First-principles data

## a-Si4O5N2, reaction Si-O + HCl → Si-Cl + H-O of one molecule with one Si-O bond, one site picked for a low-lying TS, d(Si–O) = 1.63 Å, ∠Si–O–Si = 131°, attacked Si bound to 3 O + 1 N, leaving O to 2 Si
PBE0-D3(BJ) on r²SCAN+rVV10 geometries results
remark: not checked against measurements; a learned potential made the glass
energy of the pre-reaction complex relative to the gas-phase molecule and the bare glass: -0.44 eV

## bulk SrF2 crystal in Fm-3m, etch reaction SrF2(s) + CF3COOH(g) → SrF(CF3COO)(g) + HF(g)
rev-vdW-DF2//r²SCAN+rVV10 results
remark: only r2SCAN+rVV10 has a lab check's verdict
ΔE_rxn per atom removed (overall reaction): 3.68 eV

## the reactant complex of the gas-phase insertion WOF4 + SiF2 → WO(SiF3)F3, singlet
ωB97X-D3(BJ) results
r_W–F (bond cleaved in the reaction): 1.95 angstrom
W-F Mayer bond order (bond broken by the reaction): 0.68
distance between the W and Si atoms that become bonded in the reaction: 3.27 angstrom
MBO(W–Si) for the bond formed during the reaction: 0.04
distance between the Si and F atoms that become bonded in the reaction: 2.17 angstrom
MBO(Si–F) for the bond formed during the reaction: 0.28

## 2H-AlN, Tc on the Al site, charge +2, spin 1, about C3v symmetry, nucleus: Tc with 4 N at 1.89 to 1.94 Å, part of the defect and with the most spin
PBEsol on HSE06 geometries results
remark: not checked against measurements
CQ(⁹⁹Tc): -1.32 MHz

## fluorinated rutile SnO2(110) (9.3 F/nm²), reaction Sn(OiPr)3* + F* + iPrOH(g) → Sn(OiPr)4* + HF(g) at a top Sn atom (originally bonded to 5 O and 1 F), in-plane supercell area: 1.29 nm2
r²SCAN+rVV10 results
remark: not checked against measurements; a state may be metastable; crowded by its periodic images; sensitive to the slab's thickness
energy change on ligand uptake: 0.79 eV

## clean Ge(001)-2×1, reaction H2Se(g) → SeH* + H* (dissociative adsorption) at the two atoms of one dimer (bare Ge and bare Ge), 2.56 nm² cell
transition-state theory on r²SCAN+rVV10 results
remark: this method missed its lab check on barriers
log10 k_ads→TS (k in s⁻¹) at 300 °C: 11.1
log10 k_ads→TS (k in s⁻¹) at 400 °C: 11.3
log10 k_ads→TS (k in s⁻¹) at 500 °C: 11.4

## hexagonal tantalum silicide TaSi2 in P6222, free-standing wire, 0.59 nm across and running along [2-1-10],, 9-atom Ta3Si6 repeat unit
RPBE on rescaled r²SCAN geometries results
remark: this method missed its lab check on elements' work functions; partly reconstructed from the ideal cut
work function Φ: 4.25 eV

## amorphous In-Ga-Zn oxide (In:Ga:Zn = 2:3:1), Ga atom (bonded to 4 O at 1.83 to 1.86 Å) (the higher in coupling of 2 such), defect-free, quenched sample 5
HSE06 on r²SCAN geometries results
remark: such values missed their lab check; a learned potential made the glass
⁷¹Ga quadrupole coupling C_Q (eQV_zz/h): -9.3 MHz